DFT results

formula, case, theory, remark, result
second intermediate in the cleavage of the Si–Ge bond of the SiGe cluster model Si(GeH₃)₃-GeH₃ by OH⁻ in aqueous solution, "3 further explicit waters, etchant at 1 mol/L, associative path; at this point: with the bond broken and a new group on the center", ωB97M-V/SMD//B3LYP-D4, -, q_IAO(central Si) 0.59 e; intrinsic atomic orbital (IAO) charge of the departing germanium -0.38 e; Wiberg bond order of the new Si–O bond 0.73
β-Si3N4(10-10) with 4.5 NH2 and 4.5 NH per nm², "surface Si atom (bonded to 3 N, and to O of the adsorbate; 1.8 Å below the adsorbate-free surface's top heavy atom) beside reacted atomic O (turned into H2NO (with NH2 from the slab, on Si)), coverage 0.76 per nm²", r2SCAN ΔSCF on r2SCAN+rVV10 geometries, "its lab check passed, but had no case like this; other products may be lower", "Si 2p3/2 core-electron binding energy (CEBE) from the adsorbate-free substrate's vacuum level on a scale anchored to one measured line 105.88 eV; Si 2p3/2 binding energy shift relative to the substrate peak 0.31 eV; Si 2p3/2 core-level shift excluding final-state screening, relative to the same line of the substrate 0.19 eV; final-state term of ΔEB(Si 2p3/2) relative to the substrate peak 0.12 eV"
AlMe2Cl adsorbed on the bare InAs(110) surface, "coverage 0.64 per nm², intact", ωB97M-V//r2SCAN+rVV10, "the same calculation in r2SCAN+rVV10 missed its lab check; counts from the monomer, though the vapour can be largely dimers", "energy of adsorption, negative when adsorption is favorable -1.66 eV"
a-InGaZnO₄ with a surface OH coverage of 6.9 per nm², "reaction O-H* + Ru(tmm)(CO)3 → O-Ru(CO)3(tmm·H)* (Ru(tmm)(CO)3 = tricarbonyl(trimethylenemethane)ruthenium) at a full inhibitor layer of (dimethylamino)trimethylsilane (bound by SiMe3(NMe2) + H* → SiC3H9* + C2H7N; 3.4 per nm²), less one molecule per cell,, 1.16 nm² cell", r2SCAN+rVV10, not checked against measurements; one patch of a glass that a learned potential made; the slab has a lower form, adsorbed-product state energy with respect to the isolated reactants 1.19 eV